{"compound": "pyrite-type PtP2", "space_group": "No. 205", "system": "negative charge carriers (e⁻)", "method": "r2SCAN + spin-orbit coupling", "remark": "The undoped crystal's own electrons and holes change the coefficient by 10 μV/K or more up to 10¹⁸ per cm³ at 900 K, and the second set's often at heavier doping and lower temperature too. Those values hang on the gap, and on giving electrons and holes the same relaxation time. r2SCAN usually makes a gap too narrow. HSE06 gives these bands a gap of 1.69 eV", "Seebeck coefficient at 300 K and a carrier concentration of 1e+18 cm⁻³ [uV/K]": -475, "Seebeck coefficient at 300 K and a carrier concentration of 1e+19 cm⁻³ [uV/K]": -288, "Seebeck coefficient at 300 K and a carrier concentration of 1e+20 cm⁻³ [uV/K]": -162, "Seebeck coefficient at 300 K and a carrier concentration of 1e+21 cm⁻³ [uV/K]": -98}
{"compound": "LuAlO3", "space_group": "I4/mcm", "system": "holes", "method": "r2SCAN + spin-orbit coupling", "Seebeck coefficient at 600 K and a carrier concentration of 1e+18 cm⁻³ [uV/K]": 874, "Seebeck coefficient at 600 K and a carrier concentration of 1e+19 cm⁻³ [uV/K]": 676, "Seebeck coefficient at 600 K and a carrier concentration of 1e+20 cm⁻³ [uV/K]": 478, "Seebeck coefficient at 600 K and a carrier concentration of 1e+21 cm⁻³ [uV/K]": 281}
{"compound": "Ga2TeSe2", "space_group": "No. 109", "system": "temp. 300 K", "method": "r2SCAN+rVV10", "median mean free path of heat carriers [nm]": 110, "median group velocity of heat-carrying phonons [km/s]": 1.7, "median τph (heat carriers) [ps]": 61}
{"compound": "Rb3Cu2Cl7", "space_group": "No. 68", "system": "temp. 300 K", "method": "r2SCAN+rVV10", "median mean free path of heat carriers [nm]": 10, "median group velocity of heat-carrying phonons [km/s]": 1.8, "median τph (heat carriers) [ps]": 4.7}
{"compound": "GaAlTe3", "space_group": "No. 9", "method": "r2SCAN+rVV10 and r2SCAN", "max. longitudinal piezo coefficient e [C/m²]": 0.15, "maximum longitudinal piezoelectric strain constant [pC/N]": 2.6, "largest shear piezoelectric strain coefficient [pC/N]": 6.6, "magnitude of the piezoelectric charge constant under hydrostatic pressure [pC/N]": 2.0, "longitudinal g_max [mV m/N]": 27.5, "maximum piezoelectric coupling k² for the thickness mode [%]": 0.3}
{"compound": "NbAs", "space_group": "No. 109", "system": "negative charge carriers (e⁻)", "method": "r2SCAN + spin-orbit coupling", "remark": "The undoped crystal's own electrons and holes change the coefficient by 10 μV/K or more up to 10²⁰ per cm³ at 300 K, up to 10²¹ at 600 K and up to 10²¹ at 900 K, and the second set's often at heavier doping and lower temperature too. Those values hang on the overlap, and on giving electrons and holes the same relaxation time. r2SCAN can close a real gap. HSE06 gives these bands no gap", "Seebeck coefficient at 600 K and a carrier concentration of 1e+18 cm⁻³ [uV/K]": -9, "Seebeck coefficient at 600 K and a carrier concentration of 1e+19 cm⁻³ [uV/K]": -12, "Seebeck coefficient at 600 K and a carrier concentration of 1e+20 cm⁻³ [uV/K]": -44, "Seebeck coefficient at 600 K and a carrier concentration of 1e+21 cm⁻³ [uV/K]": -91}
{"compound": "NiCr2O4", "space_group": "Ima2", "method": "r2SCAN+U", "mean on-site interatomic force constant (IFC) for Ni [N/m]": 188, "mean on-site interatomic force constant (IFC) for Cr [N/m]": 379, "mean on-site interatomic force constant (IFC) for O [N/m]": 240}
{"compound": "Cu2HgSiTe2Se2", "space_group": "No. 42", "method": "r2SCAN+rVV10", "ΔHf [eV atom⁻¹]": -0.22}
{"compound": "Ba(BF4)(PF6)", "space_group": "No. 189", "method": "DFT-HSE06", "high-frequency dielectric constant": 1.82, "real part of the refractive index": 1.35, "double refraction": 0.003, "electronic zero-frequency reflectivity R(0)": 0.022, "electronic polarizability αe [Å³ per formula unit]": 9.89}
{"compound": "monoclinic fergusonite-type HoNbO4", "method": "DFT-r2SCAN", "root-mean-square displacement of holmium atoms along a at 298 K [Å]": 0.065, "rms displacement u_rms of Ho along [010] at T = 298 K [Å]": 0.064, "root-mean-square displacement of holmium along the c axis at 298 K [Å]": 0.066, "root-mean-square displacement of niobium atoms along a at 298 K [Å]": 0.062, "rms displacement u_rms of Nb along [010] at T = 298 K [Å]": 0.068, "root-mean-square displacement of niobium along the c axis at 298 K [Å]": 0.058}
{"compound": "Bi3InS6", "space_group": "No. 36", "system": "valence-band holes", "method": "HSE06 + spin-orbit coupling", "peak relaxation-time-normalized power factor at 300 K [×10¹⁰ W/(m K² s)]": 25, "peak relaxation-time-normalized power factor at 600 K [×10¹⁰ W/(m K² s)]": 35, "peak relaxation-time-normalized power factor at 900 K [×10¹⁰ W/(m K² s)]": 41}
{"compound": "Ca2ZrSnO6", "space_group": "R3", "method": "DFT-r2SCAN", "Ps [μC cm⁻²]": 40.0, "upper limit of the energy barrier to polarisation reversal [meV/atom]": 10.0, "polar well depth ΔE per atom (upper bound) [meV/atom]": 10.0, "upper bound on the theoretical polarization switching field [MV/cm]": 7.2, "energy of the nonpolar reference structure relative to the polar phase [meV/atom]": 10.0}
{"compound": "WMoTeSeS2", "space_group": "No. 156", "system": "temp. 300 K", "method": "r2SCAN+rVV10", "median vg (heat carriers, lowest-κ direction) [km/s]": 1.3, "median lifetime of the phonons responsible for heat conduction along the hardest heat-flow direction [ps]": 140}
{"compound": "TiOCl", "space_group": "Pmmn", "system": "at 300 K", "method": "r2SCAN+U+rVV10", "median vg (heat carriers, highest-κ direction) [km/s]": 3.2, "median lifetime of phonons carrying heat along the best-conducting direction [ps]": 4.9}
{"compound": "Cu2ZnSnS4", "space_group": "P-42c", "method": "r2SCAN + spin-orbit coupling", "remark": "The undoped crystal's own electrons and holes change the coefficient by 10 μV/K or more up to 10¹⁸ per cm³ at 600 K and up to 10¹⁹ at 900 K, and the second set's often at heavier doping and lower temperature too. Those values, of which some even have their sign reversed, hang on the gap, and on giving electrons and holes the same relaxation time. r2SCAN usually makes a gap too narrow. HSE06 gives these bands a gap of 1.28 eV", "intrinsic S at 300 K [uV/K]": -543, "intrinsic S at 600 K [uV/K]": -256, "intrinsic S at 900 K [uV/K]": -169}
{"compound": "Cu2CdSnTe3S", "space_group": "No. 8", "method": "r2SCAN+rVV10", "average frequency weighted by the Cu partial VDOS [cm-1]": 118, "average frequency weighted by the Cd partial VDOS [cm-1]": 95, "average frequency weighted by the Sn partial VDOS [cm-1]": 131, "average frequency weighted by the Te partial VDOS [cm-1]": 113, "average frequency weighted by the S partial VDOS [cm-1]": 251}